We ran PBEsol on the (100) surface of SnGe2Si2 [C2/m] (10.1 Å film, hydrogen-capped) and found that its computed direct band gap is 0.673 eV.

When lithium iodide (110) [Fm-3m] (8.4 Å film) is calculated with GW (G0W0@r2SCAN), the computed direct band gap is 6.527 eV. In the lab, bulk LiI (Fm-3m) shows a band gap of 6.0 eV.